* CH₂C(C)CH(ads) on O-precovered Ru(0001) with an O areal density of 3.9 × 10^14 cm⁻², surface cell area 1.02 nm²: r2SCAN+rVV10//rev-vdW-DF2 (remark: the same calculation in rev-vdW-DF2 missed its lab check on clean surfaces) formation energy (reference species: CH₄(g), H₂(g)) 5.17 eV, ΔΔE_ads vs. clean surface (positive = weaker binding) 0.86 eV